Compound, Functional, Length of the newly formed Nb–H bond in the first product [angstrom], MBO(Nb–H) for the new bond in the first product, Hirshfeld partial charge on the Nb atom of the first product [e], Newly formed B–F bond distance in product 2 [angstrom], BO_Mayer(B–F) of the new bond in product 2, B Hirshfeld charge (product 2) [e]
metathesis reaction NbF5 + BH3 → NbHF4 + BH2F in the gas phase, ωB97X-D3(BJ), 1.73, 0.96, 1.05, 1.32, 1.21, 0.26